First-principles data

Formula  Space group  Case  Theory  Remark  CBM effective mass [m0]
CH4As2O  P-42_1m  under 3 GPa pressure  HISS  doubtful  0.64
Al3As4In3P2  P3m1  (0001)-plane biaxial strain: -0.75%  HSE06  -  0.10